First-principles data

Formula, Symmetry, Case, Functional, Result
Pt₂Te₃S, #12, -, r²SCAN+rVV10, d_NN(Pt–S) 2.43 Å; d_NN(Pt–Te) 2.65 Å
LaNiRhGaSb, #129, -, r2SCAN meta-GGA, Fermi-level DOS including spin-orbit effects 0.60 per eV per atom
Y4RuIr, C2/c, -, r2SCAN meta-GGA, volume per atom 25.1 Å3/atom
Sr₂Au₃Ge, #25, -, r2SCAN meta-GGA, shear modulus G 24.5 GPa; Young's modulus E 64.6 GPa; ν 0.32; D_calc 9.27 g cm⁻³; bulk modulus B 52.2 GPa; universal anisotropy index A^U 0.68
Ta₂NbP, #63, -, r2SCAN meta-GGA, Fermi-level DOS including spin-orbit effects 0.40 per eV per atom; cohesive energy with SOC 6.87 eV/atom
Y₃Co₂Sn₃, #63, -, r2SCAN meta-GGA, number of electrons in occupied 5p states per Sn atom 3.1; Sn 5p-band center vs. E_F (occupied states) -2.58 eV
RbNpS₂, #194, 237Np Mössbauer parameters, r²SCAN+rVV10, Np IS vs. NpAl₂ 23 mm/s
GdHI₂, #194, -, r²SCAN+rVV10, average spin moment per Gd atom including induced moments 7 Bohr magnetons
P2SeO7, Pa-3, -, r2SCAN meta-GGA, compression modulus 74 GPa
RbLi₂PuBr₆, #146, -, r²SCAN+rVV10, E_f -1.84 eV/atom
Y₅NS₄, #139, -, r2SCAN meta-GGA, mean net atomic charge of Y from Bader analysis 1.75 e; mean net atomic charge of N from Bader analysis -2.04 e; mean net atomic charge of S from Bader analysis -1.67 e
CaNi₂Ge, #59, -, r2SCAN meta-GGA, R(450 nm) 48 %; R(550 nm) 51 %; R(633 nm) 55 %; R(650 nm) 56 %